Computed values

The reaction Si-O + H2S → Si-SH + H-O of one molecule with one Si-O bond in organosilica glass (SiCOH) with Si:CH3 = 3:2 (model composition Si27C18O45H54) (r(Si–O) = 1.64 Å, θ(Si–O–Si) = 134°, one bond selected for low E_product, attacked Si CN = 3 (O) + 1 (C), leaving O CN = 2 (Si)) was studied in r²SCAN+rVV10 (remark: the glass is a bond-switching model; includes a lasting rearrangement of the glass), where its zero-point correction to the energy of the molecule beside the bond before it reacts (relative to the free gas and the empty glass) equals 0.04 eV and its zero-point correction to the reaction energy (from the free gas and the empty glass) equals 0.12 eV.
The reaction O-H* + HfCl4 → O-HfCl3* + HCl on hydroxylated wurtzite ZnO(0001) (5.6 bridging OH/nm²) (1.08 nm² supercell) was studied in rev-vdW-DF2//r²SCAN+rVV10 (remark: not checked against measurements; other bonds change too; the polar slab has an unscreened field), where its reaction energy (from the separated reactants to the adsorbed products) equals -2.63 eV, its reaction energy (from the separated reactants to the separated products) equals -1.91 eV and its desorption energy of the gaseous product equals 0.72 eV.
Vacancy-mediated Ni diffusion in diniobium nitride (space group P-31m) (substituting for Nb, as a complex with a vacant Nb site) was studied in DFT-r2SCAN, where its Bader charge of Ni (in the lowest state) equals 0.06 e, its magnetic moment of Ni (in the lowest state) equals 0.0 μB, its relaxation volume (in the lowest state) equals -7.8 Å³ and its shortest Ni-N distance (in the lowest state) equals 1.95 Å.
Within transition-state theory on optB88-vdW//r²SCAN+rVV10, the reaction MoCl5 → MoCl4* + Cl* at a full inhibitor layer of (dimethylamino)trimethylsilane (bound by SiMe3(NMe2) + H* → SiC3H9* + C2H7N; 2.5 per nm²), less one molecule per cell, on disordered RuO2 on Ru(0001) with an OH density of 3.8 nm⁻² (ruthenium native-oxide model) (supercell area 1.57 nm², p_gas = 10 Pa) (remark: not checked against measurements; its electronic state is in doubt; one patch of a glass that a learned potential made; with estimated vibrations) is found to have a Arrhenius activation energy of the reaction from the adsorbed state (400 °C) of 0.29 eV, a log10 of the rate constant of the reaction from the adsorbed state in s⁻¹ (400 °C) of 11.1, a log10 of the reverse rate constant in s⁻¹ (400 °C) of 12.7 and a log10 of the forward rate per site in s⁻¹, ignoring the reverse reaction (400 °C) of 4.1.
Within optB88-vdW//rev-vdW-DF2, the reaction RuCl4* + Si* → RuCl3* + SiCl* on Ru/Si-terminated CsCl-type RuSi(110) (remark: this method puts whole depositions too far uphill) is found to have a reaction energy (each species adsorbed separately) of -0.70 eV.
An In atom (bonded to 5 O at 2.06 to 2.22 Å) in amorphous InGaZnO_x (In/Ga/Zn molar ratio 5/1/6) (defect-free quenched configuration #1) was studied in DFT-r2SCAN (remark: such values missed their lab check, which had only other elements; a learned potential made the glass), where its quadrupole coupling C_Q of ¹¹⁵In equals -238 MHz and its field-gradient asymmetry η equals 0.54.
Within HSE06 on r²SCAN+rVV10 geometries, zinc- and zirconium-codoped wurtzite GaN, with 8.33% and 8.33% of cation sites occupied, respectively ((0001) epitaxial film, -2% biaxial strain, alloy modeled by one Ga40Zn4Zr4N48 SQS) (remark: this method missed its lab check) is found to have a calculated band gap (counting any defect levels) of 3.0 eV.
magnesium- and tantalum-codoped wurtzite AlN, with 25% and 12.5% of cation sites occupied, respectively ((0001) epitaxial film, -2% biaxial strain, alloy modeled by one Al30Mg12Ta6N48 SQS, polarization reversal of 48 formula units along the lowest path found without constraints) was studied in HSE06 on r²SCAN+rVV10 geometries, where its calculated band gap (at the transition state) equals 2.9 eV.
O atoms dispersed at random in the lattice interstices of cobalt disilicide (space group Fm-3m) (5.8 defects per 100 lattice sites) was studied in LDA on PBEsol geometries (remark: not fully relaxed), where its density of states at the Fermi level equals 0.27 states/(eV atom).
CCHCHC(CH)CHC* dissociation to CCHCHC(C)CHC* + H* at the (111) surface of rhodium was studied in optB88-vdW//rev-vdW-DF2 (remark: not checked against measurements), where its reaction energy (each species adsorbed separately) equals -0.15 eV.
Within DFT-PBEsol, the Ti adatom on Al-terminated D022 Al3Ti(110) (ideal cut, lowest-energy termination) (remark: the same calculation in r2SCAN missed its lab check on pure metals' adatoms; its lowest form is Ti on Al's site plus Al adatom; uses lower magnetic states in which it wasn't relaxed) is found to have a migration barrier (along [-110]) of 0.88 eV, an activation energy of diffusion, formation plus migration (along [-110], stoichiometric crystal at 300 °C) of 2.32 eV and a migration barrier counted from the lowest metastable state on its path (along [-110]) of 0.34 eV.
Hf3Cu4Si2 (space group P-62m) (r2SCAN structure) was studied in DFT-PBEsol, where its ballistic conductance per area (across the (0001) plane) equals 0.260 ×10¹⁵ S/m², its ballistic conductance per area (across the (10-10) plane) equals 0.265 ×10¹⁵ S/m², its ballistic conductance per area (across the (11-20) plane) equals 0.259 ×10¹⁵ S/m² and its ballistic conductance per area (across the (10-11) plane) equals 0.274 ×10¹⁵ S/m².